Calculated properties

Ga2SbP [P-4m2] / r2SCAN+D4 / ΔE_mix vs. F-43m GaSb and F-43m GaP 79.44 meV atom⁻¹
Ga4SbP3 [P-43m] / SCAN (remark: doubtful: it includes the strain energy of another functional's geometry) / ΔE_mix vs. F-43m GaSb and F-43m GaP 67.88 meV atom⁻¹